First-principles data

La2Pt2SbP (P3m1), neutral P-on-Pt antisite (next to 3 Sb), 24-atom cell, from the pure elements by vdW-DF3-opt1 (remark: doubtful: it includes the strain energy of another functional's geometry) => formation energy 1.57 eV
CaMg2Rh (Pnma, No. 62), neutral Rh monovacancy (VRh), 32-atom supercell, referenced to the pure elements by AM05 (remark: doubtful: it includes the strain energy of another functional's geometry) => formation energy 1.36 eV
Sc8SeSi3Te4 (R-3m, No. 166), neutral Te monovacancy (VTe) (site 1 of 2), 32-atom supercell, referenced to the pure elements by PBEsol => formation energy 3.51 eV
AgAl7La2 (P-4m2, No. 115), neutral Al monovacancy (VAl) (site 3 of 5), 40-atom supercell, referenced to the pure elements by r2SCAN+D3(BJ)-ATM+SOC => formation energy 0.90 eV
Pb3Cd3S5Se (P1), neutral Se interstitial, 24-atom cell, from the pure elements by r2SCAN+SOC (remark: doubtful: it includes the strain energy of another functional's geometry) => formation energy 1.57 eV
BCo2LaP (I4mm, No. 107), neutral La monovacancy (VLa), 25-atom supercell, referenced to the pure elements by optB86b-vdW (remark: doubtful: it includes the strain energy of another functional's geometry) => formation energy 3.78 eV
Ga2N4SnZn (I-4, No. 82), neutral Sn on the Zn site (SnZn), 40-atom supercell, referenced to the pure elements by PBEsol => formation energy 2.70 eV
CaNiPt3O8 (R-3m), neutral Ca-on-Pt antisite, 26-atom cell, from the pure elements by PBEsol => formation energy -3.66 eV
Al2Ga2LaY (P-3m1, No. 164), neutral Al monovacancy (VAl), 24-atom supercell, referenced to the pure elements by LDA (remark: doubtful: it includes the strain energy of another functional's geometry) => formation energy 1.96 eV
C3Ta4V2 (P3m1, No. 156), neutral O interstitial defect (O_i), 36-atom supercell, referenced to the pure elements by mBEEF (remark: doubtful: it includes the strain energy of another functional's geometry) => formation energy -2.23 eV
ScCo2 (Fd-3m), neutral Co vacancy, 24-atom cell, Sc-rich by PBEsol => formation energy 1.57 eV
As2PdY (C2/m, No. 12), neutral As monovacancy (VAs) (4-fold site), 32-atom supercell, referenced to the pure elements by HSE06 (remark: doubtful: it includes the strain energy of another functional's geometry) => formation energy 1.44 eV
LaO3Sc (P-6m2, No. 187), neutral Sc on the La site (ScLa), 45-atom supercell, referenced to the pure elements by rSCAN (remark: doubtful: it includes the strain energy of another functional's geometry) => formation energy -0.18 eV
NbS5Te3W3 (P3m1, No. 156), neutral Te monovacancy (VTe) (site 3 of 3), 36-atom supercell, referenced to the pure elements by MACE-MPA-0 (machine-learned potential) (remark: doubtful: it includes the strain energy of another functional's geometry) => formation energy 0.94 eV
ordered HfSe1.5Te0.5 (Pm, No. 6), neutral Te monovacancy (VTe), 24-atom supercell, referenced to the pure elements by N12 (remark: doubtful: it includes the strain energy of another functional's geometry) => formation energy 2.05 eV
AgCsMgS2 (Cmme, No. 67), neutral Mg monovacancy (VMg), 30-atom supercell, referenced to the pure elements by MACE-MPA-0 (machine-learned potential) => formation energy 3.22 eV
ordered Cd0.2Zn0.8Te (I-4, No. 82), neutral Te monovacancy (VTe) (next to 1 Cd and 3 Zn), 30-atom supercell, referenced to the pure elements by LDA (remark: doubtful: it includes the strain energy of another functional's geometry) => formation energy 3.19 eV
As6In8PSb (Cm, No. 8), neutral In monovacancy (VIn) (site 3 of 8), 32-atom supercell, referenced to the pure elements by PET-MAD-S 1.6 (machine-learned potential) => formation energy 3.91 eV
Ge8SSe3Te4 (Pm), neutral S-on-Ge antisite (site 4 of 8), 32-atom cell, from the pure elements by LDA (remark: doubtful: it includes the strain energy of another functional's geometry) => formation energy 0.87 eV
FeTa4Zn (P4/mcc, No. 124), neutral Fe on the Zn site (FeZn), 24-atom supercell, referenced to the pure elements by PBEsol => formation energy -0.27 eV
Ti8PdSi2Sb4 (C2), neutral O interstitial, 30-atom cell, from the pure elements by r2SCAN+D3(BJ)-ATM => formation energy -2.83 eV
Ag4Cu (I4/mmm), neutral Ag-on-Cu antisite, 25-atom cell, Cu-rich by BEEF-vdW => formation energy -0.09 eV
TiCo4Cu (F-43m), neutral Cu vacancy, 24-atom cell, from the pure elements by r2SCAN (remark: doubtful) => formation energy 1.86 eV
Co5Ga3 (Cmmm, No. 65), neutral Ga monovacancy (VGa) (14-fold site), cobalt-rich, 32 atoms/cell by PBEsol => formation energy 1.98 eV
ScInGa2N4 (C2/m), neutral Ga vacancy, 32-atom cell, from the pure elements by r2SCAN-L (remark: doubtful: it includes the strain energy of another functional's geometry) => formation energy 4.99 eV
Sn2Ti (Fddd, No. 70), neutral Sn monovacancy (VSn) (4-fold site), titanium-rich, 36 atoms/cell by N12 (remark: doubtful: it includes the strain energy of another functional's geometry) => formation energy 2.41 eV
Mo3S3Se5W (P1, No. 1), neutral Se monovacancy (VSe) (site 1 of 5), 24-atom supercell, referenced to the pure elements by SevenNet-l3i5+D3(BJ) (machine-learned potential) => formation energy 2.78 eV
PtSTe (C2/m, No. 12), neutral O interstitial defect (O_i), 36-atom supercell, referenced to the pure elements by BEEF-vdW (remark: doubtful: it includes the strain energy of another functional's geometry) => formation energy -0.56 eV
ordered Sc0.25Al0.75N (Amm2, No. 38), neutral O interstitial defect (O_i), 64-atom supercell, referenced to the pure elements by SCAN (remark: doubtful: it includes the strain energy of another functional's geometry) => formation energy -0.07 eV
Al2Ga6N7P (P3m1, No. 156), neutral Ga monovacancy (VGa) (site 4 of 6), 48-atom supercell, referenced to the pure elements by PBEsol (remark: doubtful: a reported test of magnetic order or of stability may not show what is said of it) => formation energy 4.37 eV
CdZn2S3 (R3m), neutral Zn vacancy (site 1 of 2), 24-atom cell, from the pure elements by MACE-MPA-0 (machine-learned potential) => formation energy 3.40 eV
CuGa2Ti6 (P-62m, No. 189), neutral Ti monovacancy (VTi) (12-fold site), 27-atom supercell, referenced to the pure elements by PET-OMat-S (machine-learned potential) => formation energy 1.95 eV